Calculated properties

When CaCu5-type YCu<sub>5</sub> ((11-20) top surface, current in that plane and perpendicular to [0001], single crystal with fully diffuse surfaces) is calculated with r2SCAN + a Boltzmann size-effect model (remark: not checked against measurements; its bulk resistivity comes from a calculation that missed its lab check), the square-wire resistivity at 295 K (5 nm wide) is 40.3 μΩ cm, the square-wire resistivity at 295 K (10 nm wide) is 25.7 μΩ cm and the square-wire resistivity at 295 K (20 nm wide) is 18.4 μΩ cm. We ran r2SCAN + a Boltzmann size-effect model on hexagonal ReB<sub>2</sub> (space group P6<sub>3</sub>/mmc) ((11-20) top surface, current along [1-100], single crystal with fully diffuse surfaces) (remark: not checked against measurements; its bulk resistivity comes from a calculation that missed its lab check) and found that its square-wire resistivity at 295 K (5 nm wide) is 37.6 μΩ cm, its square-wire resistivity at 295 K (10 nm wide) is 26.0 μΩ cm and its square-wire resistivity at 295 K (20 nm wide) is 19.5 μΩ cm. We ran r2SCAN + a Boltzmann size-effect model on L12 PdCu<sub>3</sub> ((111) top surface, current in that plane and perpendicular to [10-1], single crystal with fully diffuse surfaces) (remark: not checked against measurements; its bulk resistivity comes from a calculation that missed its lab check) and found that its square-wire resistivity at 295 K (5 nm wide) is 19.9 μΩ cm, its square-wire resistivity at 295 K (10 nm wide) is 11.4 μΩ cm and its square-wire resistivity at 295 K (20 nm wide) is 7.02 μΩ cm. When TaPd2 (space group Immm) ((001) top surface, current in that plane and perpendicular to [100], single crystal with fully diffuse surfaces) is calculated with r2SCAN + a Boltzmann size-effect model (remark: not checked against measurements; its bulk resistivity comes from a calculation that missed its lab check), the square-wire resistivity at 295 K (5 nm wide) is 29.3 μΩ cm, the square-wire resistivity at 295 K (10 nm wide) is 20.7 μΩ cm and the square-wire resistivity at 295 K (20 nm wide) is 16.4 μΩ cm. We ran r2SCAN + a Boltzmann size-effect model on cubic Laves phase Al<sub>2</sub>Sc (averaged over orientations, single crystal with fully diffuse surfaces) (remark: not checked against measurements; its bulk resistivity comes from a calculation that missed its lab check) and found that its square-wire resistivity at 295 K (5 nm wide) is 43.5 μΩ cm, its square-wire resistivity at 295 K (10 nm wide) is 29.5 μΩ cm, its square-wire resistivity at 295 K (20 nm wide) is 22.4 μΩ cm and its square-wire resistivity at 295 K (50 nm wide) is 18.3 μΩ cm. We ran r2SCAN + a Boltzmann size-effect model on half-Heusler MgNiBi ((110) top surface, current in that plane and perpendicular to [1-10], single crystal with fully diffuse surfaces) (remark: not checked against measurements; its bulk resistivity comes from a calculation that missed its lab check) and found that its square-wire resistivity at 295 K (5 nm wide) is 29.9 μΩ cm, its square-wire resistivity at 295 K (10 nm wide) is 20.2 μΩ cm and its square-wire resistivity at 295 K (20 nm wide) is 15.0 μΩ cm. When B19 MoIr ((111) top surface, current along [1-10], single crystal with fully diffuse surfaces) is calculated with r2SCAN + a Boltzmann size-effect model (remark: not checked against measurements; its bulk resistivity comes from a calculation that missed its lab check; the phonons aren't converged), the square-wire resistivity at 295 K (5 nm wide) is 24.7 μΩ cm, the square-wire resistivity at 295 K (10 nm wide) is 18.0 μΩ cm and the square-wire resistivity at 295 K (20 nm wide) is 14.5 μΩ cm. When Ca<sub>2</sub>MgPt<sub>2</sub> (space group Immm) ((010) top surface, current along [100], single crystal with fully diffuse surfaces) is calculated with r2SCAN + a Boltzmann size-effect model (remark: not checked against measurements; its bulk resistivity comes from a calculation that missed its lab check), the square-wire resistivity at 295 K (5 nm wide) is 29.0 μΩ cm, the square-wire resistivity at 295 K (10 nm wide) is 18.5 μΩ cm and the square-wire resistivity at 295 K (20 nm wide) is 13.1 μΩ cm.